We ran HSE06 on a Si vacancy near the interface of SiO2 on 4H-SiC(1-100) (3.7 Å into the 4H-SiC from interface 1, at a site bonded to 4 C) (remark: one site in one model; this method missed its lab check) and found that its effective correlation energy U for defect charge q = -2 is 0.58 eV and its effective correlation energy U for defect charge q = -3 is 0.45 eV. We ran r2SCAN on H_i near the SiO2/Al0.25Ga0.75N interface, both polar faces of Al0.25Ga0.75N (3.4 Å into the Al0.25Ga0.75N from interface 1, the metal face, (0001), of Al0.25Ga0.75N against SiO2, bonded to 1 N at charge +1, bonded to 2 Al + 1 Ga at charge -1) (remark: one site in one model; the H stays a proton, with its electrons on the stack's own atoms; its depth differs with its charge; the same calculation in HSE06 missed its lab check) and found that its effective correlation energy U for defect charge q = 0 is -1.25 eV.